Computed values

| Crystal | Space group | Functional | Volume per atom [Å^3/atom] |
|---|---|---|---|
| HfMg | P-6m2 | MS2 | 21.2 |